Simulation summary

Formula & Symmetry & Case & Functional & Result \\
\hline
Sc2NiAs & Amm2 & -2% biaxial strain in the (001) plane & DFT (PBEsol) & lowest zone-centre optic mode frequency (negative when imaginary) 137.2 1/cm \\
HgZn$_3$Se$_2$Te$_2$ & #160 & +2% axial strain in the [1-100] direction & MACE-MPA-0 (machine-learned potential) & lowest zone-centre optic mode frequency (negative when imaginary) 25.00 1/cm \\
BaPdSiGe2 & I4mm & +3% biaxial strain in the (100) plane, other dimensions held & DFT (PBEsol) & lowest zone-centre optic mode frequency (negative when imaginary) 95.81 1/cm \\
Li3Te2 & P4mm & - & DFT (PBEsol) & lowest zone-centre optic mode frequency (negative when imaginary) 59.13 1/cm \\
SrMg$_2$As$_2$ & #164 & +1.5% axial strain in the [0001] direction & DFT (PBEsol) & lowest zone-centre optic mode frequency (negative when imaginary) 105.0 1/cm; average κ$_L$ at 300 K 6.676 W/(m·K); lattice thermal conductivity perpendicular to the c axis at 300 K 6.807 W/(m·K); c-axis lattice thermal conductivity at 300 K 6.415 W/(m·K); mean phonon thermal conductivity κ$_{ph}$ at 300 K, excluding phonon-isotope scattering 6.753 W/(m·K) \\
Sr3SSe2 & P-3m1 & -0.5% uniaxial strain along [1-100] & DFT (PBEsol) & lowest zone-centre optic mode frequency (negative when imaginary) 80.08 1/cm \\
Sc$_2$GeSe & #194 & - & DFT (r2SCAN) & lowest zone-centre optic mode frequency (negative when imaginary) 76.30 1/cm \\
LaYRu2Si2 & P4mm & - & PET-OMat-S (machine-learned potential) & lowest zone-centre optic mode frequency (negative when imaginary) 99.82 1/cm \\